| crystal | space group | case | functional | surface energy γ [J m⁻²] |
|---|---|---|---|---|
| InGaAs2 | Pmc21 | (110) surface | r2SCAN | 0.5 |